[PBE+D4] Al2As3Ga(010) [Imm2, #44], 12.1 Å film: theoretical band gap = 1.08 eV
[optB86b-vdW] Al4PdZn [R-3m, #166] (remark: doubtful: it includes the strain energy of another functional's geometry): formation energy = -0.32 eV/atom